Simulation summary

| Compound | Case | Functional | Remark | E$_{B}$(Zn 2p3/2) − E$_{B}$(substrate Zn 2p3/2) [eV] |
|---|---|---|---|---|
| hydroxylated wurtzite ZnO(0001), with 5.6 bridging OH per nm² | surface Zn atom (bonded to 4 O; 1.3 Å below the adsorbate-free surface's top heavy atom; one of 2 alike) beside the adsorbed product of the step O-SnMe3* + H2O → O-SnMe2(OH)* + CH4 (earlier: SnMe4 binds at O-H and loses Me as CH4), coverage 0.92 per nm² | PBEsol ΔSCF on r²SCAN+rVV10 geometries | its lab check passed, but had no case like this; the slab has an unscreened polarization field; the slab's own field lowers the top's lines by roughly 0.2 eV against the substrate's; the product may have lower forms | 0.34 |